Calculated properties

Crystal, Space group, System, Method, Remark, Result
RuTe2, Pa-3, I on Te's site, HSE06, -, charge-state transition level (+1/0) referenced to the VBM 0.74 eV; charge-state transition level (+1/0) under the CBM 0.00 eV
Al8C3N4, R-3m, dilute Te solute, r2SCAN, it replaces N; with a chemical potential of -3.26 eV for the replaced atom, solution energy relative to the elemental solute 2.13 eV